Mo(NMe2)4 adsorbed on Ru(0001), with a quarter layer of O in hcp hollows (2×2), intact molecule, surface coverage 0.99 nm^-2; rev-vdW-DF2 (remark: partly dissociated, with a bond stretched by over 18%); shortest adsorbate–surface Mo–Ru distance 2.50 Å